Simulation summary

r2SCAN run on Mg2SnO4 (Pbam), (100) facet, 5.2 Å thick film finished: surface energy = 1.70 J/m2
optB88-vdW run on Ru2Rh (Cmcm), (001) facet, 8.5 Å thick film (remark: doubtful: it includes the strain energy of another functional's geometry) finished: surface energy = 2.66 J/m2
PBEsol run on IrRhAl2 (P4/mmm), (110) facet, 10.5 Å thick film finished: surface energy = 2.10 J/m2
PBE run on AgCuAl2 (R3m), (11-20) facet, 7.2 Å thick film finished: surface energy = 0.98 J/m2
PBEsol run on In2Ga3As5 (R3m), (11-20) surface, 8.3 Å film finished: surface energy = 0.56 J/m2
PBEsol run on α-ZnP2, (001) facet, 13.8 Å thick film finished: surface energy = 0.60 J/m2
PBEsol run on rock-salt TlBr (Fm-3m), (110) surface, 13.9 Å film finished: surface energy = 0.16 J/m2
r2SCAN run on Ru2PtNi (Cm), (010) facet, 5.3 Å thick film (remark: doubtful: it includes the strain energy of another functional's geometry) finished: surface energy = 2.61 J/m2
PBE run on WC-type NbN (P-6m2), (11-20) facet, 5.9 Å thick film finished: surface energy = 2.80 J/m2
PBE run on Nb, (110) facet, 7.0 Å thick film finished: surface energy = 2.11 J/m2; vs measured: Nb (Im-3m): mean surface energy 2.21 J/m² (at melting point, in vacuum, zero creep)
PBEsol run on TlAuP2 (R3m), (11-20) facet, 8.1 Å thick film finished: surface energy = 0.44 J/m2
PET-OMAD-S (machine-learned potential) run on HfTiN2 (C2/m), (010) surface, 9.3 Å film finished: surface energy = 2.80 J/m2
rSCAN run on GaAlPSb (R3m), (11-20) facet, 8.3 Å thick film (remark: doubtful: it includes the strain energy of another functional's geometry) finished: surface energy = 0.57 J/m2
LDA run on TiMo5 (P4/mmm), (101) facet, 9.0 Å thick film (remark: doubtful: it includes the strain energy of another functional's geometry) finished: surface energy = 3.58 J/m2
CHGNet 0.3.0 (machine-learned potential) run on Zr2CoP (P2_1/m), (010) facet, 7.3 Å thick film finished: surface energy = 1.25 J/m2
vdW-DF-cx run on Na2Au (I4/mcm), (101) surface, 10.9 Å film (remark: doubtful: it includes the strain energy of another functional's geometry) finished: surface energy = 0.56 J/m2